First-principles data

Ga2PbSb2O7 (R32) by r2SCAN meta-GGA -> ΔHf -1.62 eV atom⁻¹